Computed values

Calculations on gaseous LuF3 (name: lutetium trifluoride) with PBE0-D3(BJ)//ωB97X-D3(BJ) (remark: not checked against measurements) yield a vertical ionization energy of 12.99 eV, an adiabatic ionization energy of 12.33 eV, a vertical electron affinity of 1.06 eV, an adiabatic electron affinity of 1.27 eV and an anion vertical detachment energy of 1.47 eV.